Mg3Cd3Pt4Au2 in I4/mmm by rev-vdW-DF2 (remark: doubtful: it includes the strain energy of another functional's geometry) → enthalpy of mixing ΔH_mix from the P4/mmm end members Mg3Pt2Au and Cd3Pt2Au -2.174 meV per atom